Calculated properties

Within r2SCAN+rVV10 on rescaled rev-vdW-DF2 geometries, Ge substituting for one Pt atom at a depth of 4.0 Å in Si-terminated PtSi(011) (crystal axes b, a, c in order of increasing length) (remark: the same calculation in rev-vdW-DF2 missed its lab check on pure metals) is found to have a substitution energy (Ge taken from solid Ge, Pt returned to solid Pt) of 3.50 eV.
Within HSE06 on r2SCAN+rVV10 geometries, Y-doped polar orthorhombic (Pca2_1) Hf<sub>0.5</sub>Zr<sub>0.5</sub>O<sub>2</sub> with Y on 6.25% of cation sites, compensating vacancies on 1.56% and uncompensated vacancies on 1.56% of the O sites (zero external stress, one special quasi-random Hf<sub>15</sub>Zr<sub>15</sub>Y<sub>2</sub>O<sub>62</sub> cell, domain-wall-free switching with interchange of the spacer and polar layers) (remark: an electronic state is unsure) is found to have a computed band gap (at the transition state) of 2.15 eV.
An O atom (bonded to 1 H at 0.97 Å, 1 Ga at 1.84 Å and 1 In at 2.19 Å; bonded to the added H; 2.3 Å into the amorphous InGa3Zn2O8 from the interface) at C on O's site with added H (charge +4; spin moment 1 μB; 1.0 Å into the amorphous InGa3Zn2O8 from the interface) in a stack of amorphous HfO2 on amorphous InGa3Zn2O8 was studied in PBEsol ΔSCF on HSE06 geometries (remark: atoms' shifts narrowly missed their lab check; one small model of the interface; the mean of any spin-split line; includes a wider rearrangement of the stack; atoms move off their sites; a lower structure may be missing), where its core-level O 1s binding-energy shift (relative to the mean line inside the amorphous InGa3Zn2O8 without the defect) equals 2.04 eV.
The reaction [C2H5S]* + Ru(tmm)(CO)3 → [C2H5S]Ru(tmm)(CO)2* + CO (Ru(tmm)(CO)3 = tricarbonyl(trimethylenemethane)ruthenium) at a full inhibitor layer of ethanethiol (bound by EtSH → C2H5S* + ½ H2; 5.0 per nm²), less one molecule per cell, on clean (100) surface of TiN (in-plane cell area 1.78 nm²) was studied in r2SCAN+rVV10 (remark: not checked against measurements), where its reaction energy (from the separated reactants to the adsorbed products) equals 0.51 eV.
the reaction CH3C(O)NCH2* + O* → CH3C(O)NCH* + OH* on Ir(111) was studied in rev-vdW-DF2, where its C-H distance in the transition state (breaking bond) equals 1.40 Å, its H-O distance in the transition state (forming bond) equals 1.24 Å, its magnitude of the transition state's imaginary frequency (rigid slab) equals 1556 cm-1, its net Bader charge on the adsorbate in the transition state equals -1.00 e and its zero-point correction to the forward barrier equals -0.17 eV.
Within harmonic transition-state theory on rev-vdW-DF2, the reaction Ru(dmbd)* + O* → Ru(CH3C(CH)C(CH2)CH3)* + OH* on Ru(10-11) (dmbd: 2,3-dimethylbutadiene) (remark: this method missed its lab check on barriers) is found to have a log10 of the forward rate constant in s⁻¹ (200 °C, per site at unit coverages) of -1.9, a log10 of the forward rate constant in s⁻¹ (300 °C, per site at unit coverages) of 0.8, a log10 of the forward rate constant in s⁻¹ (400 °C, per site at unit coverages) of 2.7 and a log10 of the backward rate constant in s⁻¹ (300 °C, per site at unit coverages) of 2.2.
gaseous MoH2(OSi(OH)3)Cp was studied in ωB97X-D3(BJ), where its dipole moment equals 2.49 D.
Within transition-state theory on rev-vdW-DF2//r2SCAN+rVV10, the reaction O-H* + SiH3(NSi2H6) → O-SiH3* + disilazane on methylated a-SiO<sub>2</sub> slab modeling SiOCH, bearing 2.8 Si-CH<sub>3</sub> groups and 1.4 OH groups per nm² (surface cell area 1.45 nm², p = 10 Pa) (remark: this method missed its lab check on sticking probabilities; one patch of a glass that a learned potential made; the slab may have a lower form) is found to have a log10 of the net rate per site in s⁻¹, ignoring competing reactions (150 °C) of -6.0, a log10 of the net rate per site in s⁻¹, ignoring competing reactions (250 °C) of -5.1, a log10 of the net rate per site in s⁻¹, ignoring competing reactions (350 °C) of -4.5 and a log10 of the net rate per site in s⁻¹, ignoring competing reactions (450 °C) of -4.0.
the elementary step CHNH* → CNH* + H* at the Si/Ti-terminated (0001) surface of Ti<sub>5</sub>Si<sub>3</sub> was studied in harmonic transition-state theory on optB88-vdW//rev-vdW-DF2 (remark: the same calculation in rev-vdW-DF2 missed its lab check on barriers; the program warned about an electronic state; the barrier may be too low, as DFT didn't follow the whole path), where its log10 of the forward rate constant in s⁻¹ (200 °C) equals 2.7, its log10 of the forward rate constant in s⁻¹ (300 °C) equals 4.6, its log10 of the forward rate constant in s⁻¹ (400 °C) equals 6.0 and its log10 of the backward rate constant in s⁻¹ (300 °C, per site at unit coverages) equals -1.6.
Within ωB97M-V//r2SCAN+rVV10, the reaction O-H* + HfCp(NMe2)3 → O-Hf(C5H5)(NMe2)2* + HNMe2 (HfCp(NMe2)3 = (cyclopentadienyl)tris(dimethylamido)hafnium) at a full inhibitor layer of methanesulfonic acid (bound by MeSO3H + OH* → CH3SO3* + H2O; 4.2 per nm²) on amorphous HfO<sub>2</sub> surface with an OH density of 6.7 nm⁻² (in-plane cell area 1.19 nm²) (remark: not checked against measurements; a product has no bond to the surface, and might desorb; a surface atom is drawn up, over an unknown barrier; one patch of a glass that a learned potential made) is found to have a reaction energy (from the separated reactants to the adsorbed products) of 0.27 eV and a reaction energy (from the separated reactants to the separated products) of 0.47 eV.
A C atom (bonded to 3 H and N; one of 2 alike) of intact adsorbed SiMe3(NMe2) on CoSi<sub>2</sub>(111) without adsorbates, its outer trilayer consisting of one Co plane between two Si planes (surface coverage 0.91 nm⁻²) was studied in r2SCAN on r2SCAN+rVV10 geometries, where its Bader charge of C (ground state) equals 0.23 e, its Bader charge of C (with the core hole, counting its charge) equals -0.84 e and its adsorbate's gain of Bader electrons with the core hole (which overstates the charge transfer) equals 0.33.
one Ti atom on an unsupported 1H-MoS<sub>2</sub> monolayer in which a single Mo is replaced with Nb was studied in rev-vdW-DF2 on r2SCAN+rVV10 geometries (remark: the same calculation in r2SCAN+rVV10 missed its lab check), where its binding energy (at its deepest site, against the free atom, positive if bound) equals 4.19 eV, its energy relative to the free atom (at the transition state for passing through) equals -1.14 eV, its energy relative to an adatom on the pristine sheet (at its deepest site) equals -1.47 eV and its energy relative to an adatom on the pristine sheet (at the transition state for passing through) equals 1.58 eV.
Within r2SCAN ΔSCF on r2SCAN+rVV10 geometries, a C atom (bonded to 3 H and Al; one of 4 alike) of gaseous trimethylaluminium dimer (Al2Me6) (isolated molecule) (remark: its lab check passed, but lacked some of these elements) is found to have a core-level C 1s binding energy (from the vacuum level, calibrated to one measured line) of 289.20 eV, a core-level C 1s binding-energy shift (relative to C bonded to 4 H in gaseous CH4) of -1.64 eV, an initial-state part of the C 1s shift (relative to C bonded to 4 H in gaseous CH4) of -0.64 eV and a final-state (screening) part of the C 1s shift (relative to C bonded to 4 H in gaseous CH4) of -1.00 eV.
Within scalar-relativistic LDA, a free pair of neutral neon and selenium atoms (lowest electronic state found, relative to the separated-atom limit) (remark: not checked against measurements) is found to have an interaction energy (0.15 Å apart) of 11253.3 eV, an interaction energy (0.2 Å apart) of 6518.4 eV, an interaction energy (0.25 Å apart) of 4156.5 eV, an interaction energy (0.3 Å apart) of 2729.2 eV, an interaction energy (0.35 Å apart) of 1851.3 eV and an interaction energy (0.4 Å apart) of 1295.1 eV.
Within RPBE, the Ni solute–vacancy exchange jump into a neighboring Ag site of Ag (Fm-3m) (d = 2.9 Å, Δ(x, y, z) = (0, 0.5, 0.5) in fractional coordinates) (remark: not checked against measurements; not relaxed in its magnetic state) is found to have an energy barrier of 0.71 eV.
Within rev-vdW-DF2, the reaction MoO<sub>2</sub>F<sub>2</sub>* + B* → MoO<sub>2</sub>F* + BF* on Mo(110) precovered with 23.2 B per nm² (slab cell with a surface area of 1.12 nm²) (remark: this method missed its lab check on clean surfaces' barriers; it binds differently on the clean surface) is found to have an energy of the transition state less that on the clean surface, both relative to the gas of 2.88 eV.
Mg<sub>C</sub> in 4H-CSi (4H phase, quasicubic C site, charge-neutral, Mg displaced into an interstitial–vacancy-like configuration) was studied in HSE06 (remark: from a small supercell, whose images affect the defect strongly), where its distance from Mg to Si (the 3rd nearest Si among the neighbors of Mg and of its starting site) equals 2.27 Å, its stretching force constant between Mg and Si (the 3rd nearest Si among the neighbors of Mg and of its starting site) equals 11.7 eV/Å², its distance from Mg to Si (the 4th nearest Si among the neighbors of Mg and of its starting site) equals 2.74 Å and its stretching force constant between Mg and Si (the 4th nearest Si among the neighbors of Mg and of its starting site) equals 2.6 eV/Å².
Within ωB97M-V//ωB97X-D3(BJ), the reaction ScCl<sub>3</sub>(OH<sub>2</sub>)(g) + e⁻ → ScCl<sub>2</sub>(OH<sub>2</sub>)⁻(g) + Cl(g) (remark: not checked against measurements; spin-contaminated) is found to have a thermochemical threshold energy at 0 K of 4.32 eV.
The reaction Si-N + H2O → Si-OH + H-N of one molecule with one Si-N bond in hydrogenated silicon-rich silicon nitride (SRN, a-SiN:H, H atomic fraction 13%) represented by Si<sub>52</sub>N<sub>56</sub>H<sub>16</sub> (at one 1.73 Å bond picked as typical, with the attacked Si bonded to 1 H, 2 N and 1 Si, and the leaving N to 3 Si at angles of 108° and 127° to the bond) was studied in PBE0-D3(BJ) on r2SCAN+rVV10 geometries (remark: the glass is a bond-switching model), where its computed gap of the cell at Γ (before the molecule comes) equals 3.99 eV and its computed gap of the cell at Γ (with the molecule beside it, before it reacts) equals 3.97 eV.
Within ωB97M-V/SMD//B3LYP-D4 with no outer waters, the aqueous conversion of [Ga(C6H4NO2)(H2O)4]²⁺ (octahedral, singlet, ligand bound by 1 carboxyl O and 1 ring N) to [Ga(C6H5NO2)(OH)(H2O)4]²⁺ (octahedral, singlet, ligand bound by 1 carboxyl O, protonated at ring N) (balanced by liquid water; ligand, in any protonation state: picolinate) (remark: not checked against measurements) is found to have a standard Gibbs energy change at 25 °C of 23.9 kJ/mol.
the surface reaction Ta(CH<sub>3</sub>)<sub>3</sub>Cl<sub>2</sub>* + Al* → Ta(CH<sub>3</sub>)<sub>3</sub>Cl* + AlCl* on the Al-terminated Al<sub>3</sub>Ta(110) surface was studied in rev-vdW-DF2 (remark: this method puts whole depositions too far uphill; an adsorbed state has a lower form, perhaps behind a barrier), where its reaction energy (each species adsorbed separately) equals -1.54 eV.
Within HSE06 ΔSCF on r2SCAN+rVV10 geometries, a C atom (bonded to 2 C and F; one of 2 alike) of intact adsorbed hexafluorobutadiene on clean α-Al<sub>2</sub>O<sub>3</sub>(0001) slab (surface coverage 0.73 nm⁻²) (remark: its lab check passed, but had no case like this) is found to have a core-level C 1s binding energy (from the vacuum level of the adsorbate-free surface, calibrated to one measured line) of 292.34 eV.
AlMe3 adsorbed on a free monolayer of MoS2 (undissociated, 0.72 molecules/nm²) was studied in HSE06-D3//r2SCAN+rVV10 (remark: not checked against measurements), where its adsorption energy (against half a free Al2Me6 molecule) equals -0.25 eV.
A Ga atom (with a share of the trapped electrons; neighbours O at 1.85, 1.88 and 1.91 Å; nearest metal Ga at 2.48 Å; 3.45 Å from the defect) at interstitial H (charge -1; as a hydroxyl; nearest metals Ga at 2.6 Å, Zn at 2.7 Å, Ga at 3.1 Å, Ga at 3.2 Å and Ga at 3.3 Å) in amorphous gallium-zinc oxide (5:1 Ga:Zn) was studied in LAK on r2SCAN geometries (remark: such values missed their lab check; a learned potential made the glass; metals trap two of the electrons, and in HSE06 such forms are almost never as stable as charge +1; includes a lasting rearrangement of the glass), where its quadrupole coupling C_Q of ⁷¹Ga equals -19.6 MHz and its field-gradient asymmetry η equals 0.52.